DFT results

## rock-salt MgO, Ga–Sc complex (Ga_Mg–Sc_Mg), charge +1, spin 1/2, about C2v symmetry, nucleus: O with 1 Ga at 2.02 Å and 5 Mg at 2.11 to 2.15 Å, 2.02 Å from the atom with the most spin, mean of 2 alike
r²SCAN on HSE06 geometries results
remark: this charge is never the stable one
nuclear quadrupole coupling constant of ¹⁷O: -1.99 MHz
net unpaired spin inside the atomic Voronoi polyhedron: 0.055 electrons

## rutile TiO2 (space group P42/mnm), Ir on Ti's site, charge +1, spin 1, about D2h symmetry, nucleus: O with 3 Ti at 1.88 to 1.99 Å, 5.39 Å from the atom with the most spin, mean of 4 alike
hybrid DFT (HSE06) results
remark: the sign means little, as η is near 1
nuclear quadrupole coupling constant of ¹⁷O: 1.75 MHz
asymmetry parameter η: 0.94

## hafnium zirconium oxide HfZrO4 (space group Pc), F–La complex (F_O–La_Hf), polar orthorhombic phase, Hf and Zr in alternate (001) planes, charge +1, spin 1/2, on the O site with 1 Hf and 2 Zr at a mean 2.11 Å, about C1 symmetry, nucleus: O with 1 O at 2.07 Å, 1 Hf at 2.10 Å, 1 Zr at 2.11 Å and 1 La at 2.32 Å, with the most spin
r²SCAN on HSE06 geometries results
remark: a lower, rearranged state exists
nuclear quadrupole coupling constant of ¹⁷O: -7.93 MHz
net unpaired spin inside the atomic Voronoi polyhedron: 0.483 electrons

## alpha-Al2O3, C–Y complex (C_Al–Y_Al), charge 0, spin 1/2, about C1 symmetry, nucleus: O with 4 Al at 1.84 to 1.97 Å, 2.54 Å from the atom with the most spin
r²SCAN on HSE06 geometries results
nuclear quadrupole coupling constant of ¹⁷O: 2.75 MHz
net unpaired spin inside the atomic Voronoi polyhedron: 0.018 electrons

## α-quartz SiO2 (space group P3221), Ge on Si's site next to S on O's site, charge +1, spin 1/2, about C1 symmetry, nucleus: O with 2 Si at 1.58 to 1.63 Å, 3.0 Å from the atom with the most spin
r²SCAN on HSE06 geometries results
nuclear quadrupole coupling constant of ¹⁷O: -5.04 MHz
net unpaired spin inside the atomic Voronoi polyhedron: 0.038 electrons

## HfSiO4 (space group I41/amd), Co on Hf's site, charge 0, spin 5/2, about Cs symmetry, nucleus: O with 1 Si at 1.63 Å, 1 Co at 1.98 Å and 1 Hf at 2.23 Å, 1.98 Å from the atom with the most spin
hybrid DFT (HSE06) results
remark: the sign means little, as η is near 1
nuclear quadrupole coupling constant of ¹⁷O: -3.05 MHz
asymmetry parameter η: 0.98

## monoclinic HfO2 (space group P21/c), Ti–O complex (Ti_Hf–O_i), charge +1, spin 1/2, about C1 symmetry, nucleus: O with 2 Hf at 2.05 to 2.07 Å and 1 Ti at 2.08 Å, 3.19 Å from the atom with the most spin
DD-PBE0 on HSE06 geometries results
remark: the sign means little, as η is near 1
nuclear quadrupole coupling constant of ¹⁷O: 1.88 MHz

## wurtzite ZnO (space group P63mc), Na on Zn's site next to a vacancy of O, charge 0, spin 1/2, about Cs symmetry, nucleus: O with 4 Zn at 1.94 to 1.99 Å, 1.94 Å from the atom with the most spin, mean of 2 alike
r²SCAN on HSE06 geometries results
remark: this charge is never the stable one
nuclear quadrupole coupling constant of ¹⁷O: -0.83 MHz
net unpaired spin inside the atomic Voronoi polyhedron: 0.028 electrons

## monoclinic ZrO2, Ga–Hf complex (Ga_Zr–Hf_Zr), charge 0, spin 1/2, about C1 symmetry, nucleus: O with 1 Ga at 2.17 Å and 2 Zr at 2.28 to 2.29 Å, with the most spin
r²SCAN on HSE06 geometries results
remark: a lower, rearranged state exists
nuclear quadrupole coupling constant of ¹⁷O: -13.0 MHz
net unpaired spin inside the atomic Voronoi polyhedron: 0.807 electrons

## zircon (ZrSiO4), Al–Al complex (Al_Si–Al_Si), charge -1, spin 1/2, about Cs symmetry, nucleus: O with 1 Al at 1.73 Å and 2 Zr at 2.05 to 2.20 Å, 2.78 Å from the atom with the most spin, mean of 2 alike
hybrid DFT (HSE06) results
remark: this charge is never the stable one; the sign means little, as η is near 1
nuclear quadrupole coupling constant of ¹⁷O: 0.78 MHz
asymmetry parameter η: 0.99